| crystal | space group | case | method | result |
|---|---|---|---|---|
| Cu2ZnIn2S5 | Cm, No. 8 | - | DFT-r2SCAN | r2SCAN phonon thermal conductivity in the a direction at room temperature from Boltzmann transport theory 7.79 W/m·K; BTE-calculated b-direction phonon thermal conductivity κph at room temperature in r2SCAN 8.81 W/m·K; κph ∥ c (300 K, BTE, r2SCAN) 7.58 W/m·K; phonon MFP at 50% of cumulative κL at room temperature from the Boltzmann transport equation with r2SCAN 199.7 nm; direction-averaged phonon thermal conductivity of the isotopically pure crystal at room temperature from the Boltzmann transport equation with r2SCAN 8.12 W/m·K; relative weight of four-phonon processes in the scattering of heat-conducting phonons at room temperature (r2SCAN Boltzmann transport) 19.0 % |
| ZrNiGa | P-62m, No. 189 | - | DFT-r2SCAN | hyperbolic window width ΔE 0.36 eV; chroma 2; L* value 80; red–green coordinate a* 0.00; b* (yellowness/blueness) 2; lowest of the three principal plasma energies 0.91 eV |
| triclinic La2W2O9 | - | - | DFT-r2SCAN | r2SCAN phonon thermal conductivity κph in the direction of best heat conduction at room temperature 2.23 W/m·K |
| Fe4CoAl5(001) surface | P4/mmm, No. 123 | - | DFT-r2SCAN | surface energy 2.47 J/m^2 |
| In3Sb5O12 | I-43m, No. 217 | - | DFT-r2SCAN | density 6.42 g/cc; formation energy with respect to competing phases 6 meV atom⁻¹; crystal binding energy relative to isolated atoms 4.27 eV/atom |
| Be2TeSe | I-42d | - | HSE06+D3 | atomic volume 18.7 Å3/atom |
| Cu2AlBSe4 | I-4 | (110) surface | r2SCAN+rVV10 | surface energy 0.96 J/m^2 |
| Ba2HfO4 | I4/mmm, No. 139 | - | DFT-HSE06 | 300 K lattice thermal conductivity (LTC) along a from the Peierls–Boltzmann equation using HSE06 4.13 W/m·K; κph,b (300 K, HSE06 BTE) 4.13 W/m·K; HSE06 lattice thermal conductivity κ_lat in the c direction at room temperature from the phonon Boltzmann equation 3.05 W/m·K; phonon mean-free-path at a normalised accumulated thermal conductivity of 0.5 at room temperature (Peierls–Boltzmann equation, HSE06) 17.2 nm; HSE06-BTE average κ_lat at room temperature with no isotope scattering 3.77 W/m·K; four-phonon scattering fraction for heat-carrying phonons at room temperature (BTE, HSE06) 19.3 % |